DFT results

Sr substituting for Cs in Cs2PdF4 [P4/mmm] (1 in 8) was studied in PBEsol, where its substitution energy equals -2.05 eV.

Within r2SCAN, a substitutional Cd impurity at the Cu site (Cd_Cu) in Al2Cu2AgPt3 [No. 47] (substituted fraction x = 1/8) is found to have a substitution energy of 0.58 eV.

A substitutional Gd impurity at the Y site (Gd_Y) in Ir3NbY2 [No. 194] (substituted fraction x = 1/12) was studied in r2SCAN (remark: doubtful: it includes the strain energy of another functional's geometry), where its substitution energy equals 0.25 eV.

A substitutional S impurity at the P site (S_P) (site 3 of 3) in Ga6P5As [No. 115] (substituted fraction x = 1/20) was studied in MACE-MPA-0+D3(BJ) (machine-learned potential), where its substitution energy equals -0.41 eV.